First-principles data

Ba2O6RuTa in P4/mmm, tetragonal
functional: GGA-PBEsol
net magnetization: 0.1 μ_B/atom

MoN3Sc in P4mm, tetragonal
functional: GGA-PBE
ρ_calc: 4.515 g cm⁻³
average nearest-neighbor distance ⟨d_NN⟩: 1.926 Å
a-axis length: 3.752 Å
c: 4.778 Å
mean distance between the scandium site and the 4 closest atoms: 2.141 Å